Calculated properties

PdSi–Si(110) interface, with Zr segregated at the interface by r2SCAN with HSE06 band edges (remark: this method failed its lab check) → n-SBH 0.41 eV, p-SBH 0.70 eV